low-cristobalite SiO$_{2}$(101) carrying 4.9 single (Q³) SiOH groups per 100 Å², reaction Ge-O-H* + Zr(NMe2)4 → Ge-O-Zr(NMe2)3* + HNMe2 (next cycle's ligand exchange; following O-H* + GeCl4 → O-GeCl3* + HCl and then O-GeCl3* + H2O → O-GeCl2(OH)* + HCl and then O-GeCl2(OH)* + H2O → O-GeCl(OH)2* + HCl and then O-GeCl(OH)2* + H2O → O-Ge(OH)3* + HCl; the grafted Ge is bonded to one O of the surface), simulation box cross-sectional area: 1.63 nm2 / HSE06-D3(BJ)//r²SCAN+rVV10 (remark: r2SCAN+rVV10 missed its lab check on barriers; no saddle was found; the barrier from the intact adsorbed state is unknown) / overall barrier (largest rise from any state to a later one, desorption included) 0.59 eV